short-circuited W(110)/ZrO2(001)/W(110) capacitor with a polar Pca2_1 film, 8 cation planes thick, bcc W strained to fit the film, abrupt single-domain model, polarization counted from cubic fluorite, with 1/2 N added for each outermost cation at its top interface, at the bottom electrode / r2SCAN+rVV10 (remark: this method missed its lab check; includes any change in the interface's bonding) / change in electron Schottky barrier height on polarization reversal (P away from minus toward the electrode): -0.35 eV / effective screening length λ: -0.028 Å
shorted capacitor of polar (Pca21) Hf0.5Zr0.5O2 (001) on Ti-ended TiN(111) and under Ir(111), 8 cation planes thick, ordered alloy, rock-salt TiN and fcc Ir strained to fit the film, abrupt single-domain model, polarization counted from cubic fluorite, at the bottom electrode / PBEsol on r2SCAN+rVV10 geometries (remark: the same calculation in r2SCAN+rVV10 missed its lab check; the top electrode is strained by up to 6.9%; includes any change in the interface's bonding) / change in electron Schottky barrier height on polarization reversal (P away from minus toward the electrode): 0.58 eV
a shorted capacitor of wurtzite AlN (0001) between Ru(0001) electrodes, 8 cation planes thick, hcp Ru strained to fit the film, abrupt single-domain model, with 1/3 N added for each outermost cation at its top interface, at the bottom electrode / r2SCAN+rVV10 (remark: this method missed its lab check; includes any change in the interface's bonding) / change in electron Schottky barrier height on polarization reversal (P away from minus toward the electrode): -0.10 eV / effective screening length λ: -0.003 Å
wurtzite-phase GaN (0001) layer between two grounded N-terminated VN (111) contacts, thickness 8 cation planes, B1-VN strained in plane to the ferroelectric, atomically sharp interfaces, monodomain / r2SCAN+rVV10 (remark: this method missed its lab check; an electrode reconstructed; sensitive to spin; includes any change in the interface's bonding) / change in electron Schottky barrier height on polarization reversal (P away from minus toward the electrode): -0.33 eV / effective screening length λ: -0.011 Å
short-circuited TiB2/wz-Zn0.67Mg0.33O/TiB2 heterostructure (Ti-terminated electrodes, all layers (0001)-oriented), t = 8 cation planes, ordered alloy with the scarcer cation in zigzag chains, TiB2 (AlB2 structure) with in-plane lattice set to the film's, uniformly polarized / PBEsol on r2SCAN+rVV10 geometries (remark: the same calculation in r2SCAN+rVV10 missed its lab check; the electrode is strained by up to 7.3%; an interface reacted; carriers spilled into the film in r2SCAN+rVV10, so barriers and fields reflect a pinned band edge, not the interface; includes any change in the interface's bonding) / change in electron Schottky barrier height on polarization reversal (P away from minus toward the electrode): -1.35 eV
short-circuited VN(001)/wurtzite Al0.67Sc0.33N(0001)/VN(001) capacitor, 8-cation-layer film, minority cations ordered in zigzag chains, NaCl-type VN electrodes strained to the film's lattice, monodomain, sharp interfaces / PBEsol with a finer k-mesh on r2SCAN+rVV10 geometries (remark: the same calculation in r2SCAN+rVV10 missed its lab check; sensitive to spin; includes any change in the interface's bonding) / change in electron Schottky barrier height on polarization reversal (P away from minus toward the electrode): 0.68 eV
(0001)-oriented wurtzite-type Al0.75Y0.25N between Zr(0001) electrodes at zero bias, film thickness 8 cation layers, ordered zigzag chains of the minor cation, hcp Zr constrained to the film's in-plane lattice, one domain / PBEsol with a finer k-mesh on r2SCAN+rVV10 geometries (remark: the same calculation in r2SCAN+rVV10 missed its lab check; an interface reacted; a band edge is near the Fermi level in r2SCAN+rVV10, so carriers may spill into the film; includes any change in the interface's bonding) / change in electron Schottky barrier height on polarization reversal (P away from minus toward the electrode): -1.12 eV
short-circuited WSi2(110)/wurtzite ZnO(0001)/WSi2(110) capacitor, 8-cation-plane film, tetragonal WSi2 coherently strained to the film, abrupt interfaces, single domain / PBEsol with a finer k-mesh on r2SCAN+rVV10 geometries (remark: the same calculation in r2SCAN+rVV10 missed its lab check; the electrode is strained by up to 5.8%; carriers spilled into the film in r2SCAN+rVV10, so barriers and fields reflect a pinned band edge, not the interface; includes any change in the interface's bonding) / change in electron Schottky barrier height on polarization reversal (P away from minus toward the electrode): -0.91 eV